crystal & space group & system & functional & remark & result \\
\hline
monoclinic ZrO2 & P21/c & Ga migration by the interstitial mechanism, path: the lowest for long-range travel within one plane, charge +3 & PBEsol & a rival form or path lies close; not checked against measurements & pressure derivative of the migration barrier, dE_m/dP 3.7 Å^3; rate of change of the diffusion barrier with equibiaxial tensile strain in the (001) plane -114 meV/%; change in migration barrier per unit tensile strain, uniaxial stress along [100] 44 meV/% \\
β-Si3N4(0001) with 6.0 NH2 and 6.0 NH per nm² & - & band of the symmetric N-H stretch of NH2 bonded to Mo (one mode per cell) at the reacting site after the step N-MoF5* + NH3 → N-MoF4(NH2)* + HF (earlier: MoF6 binds at N-H and loses F as HF; one surface proton had also moved), 1.5 nm² cell & PBEsol & not checked against measurements; the product may have lower forms; rough, from few k-points & absolute IR intensity A per cell (E ∥ surface, both directions summed) 25 km/mol \\
OH-terminated α-cristobalite SiO$_{2}$(101) bearing 4.9 single Si–OH groups per square nanometer & - & C atom (in C5H14InO; bonded to 3 H and In; one of 2 alike) of reacted InMe2(OiPr) (turned into C5H14InO (with H from the slab, on O)), adsorbate coverage of 0.61 per nm² & HSE06 ΔSCF on r2SCAN+rVV10 geometries & not checked against measurements; other products may be lower & core-level C 1s binding-energy shift (relative to C bonded to 3 H and In in gaseous InMe2(OiPr)) -0.31 eV \\
reaction NiCp(NO)(g) + AlI3(g) + 9/2 H2(g) → NiAl(s) + CpH(g) + NH3(g) + H2O(g) + 3 HI(g) & - & - & optB88-vdW//rev-vdW-DF2 & this method missed its lab check, putting depositions too far uphill & E$_{elec}$(products) − E$_{elec}$(reactants) -1.51 eV; free energy of reaction, ΔG$_{r}$, at 200 °C and a partial pressure of 1 bar for each gas -1.03 eV; free energy of reaction, ΔG$_{r}$, at 300 °C and a partial pressure of 1 bar for each gas -1.02 eV; free energy of reaction, ΔG$_{r}$, at 400 °C and a partial pressure of 1 bar for each gas -1.00 eV \\
ZnGaInO$_{4}$ & P2/m & B$_{i}$ diffusion, with its cations ordered, path: the lowest for long-range travel along one line, charge +3 & r2SCAN & a rival form or path lies close; not checked against measurements & pressure derivative of the migration barrier, dE_m/dP 2.4 Å^3; rate of change of the diffusion barrier with equibiaxial tensile strain in the (001) plane -20 meV/%; change in migration barrier per unit tensile strain, uniaxial stress along [100] -27 meV/% \\
Mo & Im$\bar{3}$m & S interstitial at the 1/2⟨111⟩ edge dislocation, b = 1/2⟨111⟩, ξ ∥ ⟨112⟩, (110) glide plane, defect repeated periodically every 7.7 Å along the line & PBEsol & the same calculation in r2SCAN missed its lab check in other metals & binding energy to the dislocation (positive = attractive) 4.68 eV \\
Al & Fm$\bar{3}$m & Pb substituting for Al at an intrinsic stacking fault (ISF) on (111), vs. its position in the bulk host & RPBE on rescaled r2SCAN geometries (VASP) & not checked against measurements & site energy at 1.2 Å from the fault center (hexagonal stacking) -0.135 eV; relative energy of the site with local cubic stacking at a distance of 3.5 Å from the middle of the fault -0.023 eV \\
monoclinic HfO$_{2}$ & P2$_{1}$/c & Co substitutional on Hf (Co$_{Hf}$), overall spin moment 2 μB when the defect charge is +1, 3 μB when it is 0, metastable arrangement when it is 0 & HSE06 & the same atoms are lower as another defect; the spin is unsure; a lower electronic state was found; such values missed their lab check & Franck–Condon shift d$_{FC}$ in charge state +1, from the geometry of charge state 0 1.04 eV; Huang–Rhys factor in charge state +1, starting from the geometry of charge state 0 22; energy of the effective phonon mode at charge +1, 1D configuration coordinate for the +1/0 transition 41 meV; Franck–Condon shift d$_{FC}$ in charge state 0, from the geometry of charge state +1 1.16 eV; Huang–Rhys factor in charge state 0, starting from the geometry of charge state +1 26; energy of the effective phonon mode at charge 0, 1D configuration coordinate for the +1/0 transition 38 meV \\